Simulation summary

With HSE06 on r²SCAN geometries, we obtain for a Ga atom (bonded to 4 O; 3.52 Å from the defect) at an O vacancy (charge +2; the missing O was bonded to 2 Ga; nearest metals Ga at 2.2 Å, Ga at 2.7 Å, Ga at 2.9 Å, In at 3.4 Å and In at 3.5 Å) in amorphous In-Ga oxide (In:Ga = 1:2) (remark: such values missed their lab check; a learned potential made the glass) a quadrupole coupling C_Q of ⁷¹Ga of -16.1 MHz.